amorphous SiO2 with 4.1×10¹⁴ OH/cm², reaction O-H* + MoOCl4 → O-MoOCl3* + HCl at a full inhibitor layer of ethanol (bound by EtOH + OH* → C2H5O* + H2O; 3.4 per nm²), 1.45 nm² cell | r2SCAN+rVV10 (remark: not checked against measurements; one patch of a glass that a learned potential made; the slab has a lower form) | transition-state energy referenced to the reactants at infinite separation 1.19 eV | ΔE‡ (from the adsorbed state) 1.84 eV | transition-state energy difference between the inhibited and uninhibited surfaces (inhibited − uninhibited, each at its best site) 1.64 eV | adsorbed-product state energy with respect to the isolated reactants 0.66 eV | ΔE_rxn (separated reactants → separated products) 0.29 eV